Calculated properties

| compound | system | method | remark | initial-state O 1s binding-energy shift (relative to its element's mean in the defect-free film) [eV] | initial-state O 1s binding-energy shift (relative to the same atom without the defect) [eV] |
|---|---|---|---|---|---|
| amorphous InGaZnO4 of low density (4.75 g/cm³) | O atom (bonded to 2 Ga and 1 Zn; 3.10 Å from the defect) at interstitial H (charge +1; as a hydroxyl; nearest metals Zn at 2.4 Å, Zn at 2.4 Å, Ga at 2.7 Å, In at 2.9 Å and Zn at 3.4 Å) | r2SCAN | not checked against measurements; a learned potential made the glass; without the cell's charged background, about 0.2 eV higher per unit of positive charge; with the core hole its sign may differ | 0.57 | 0.12 |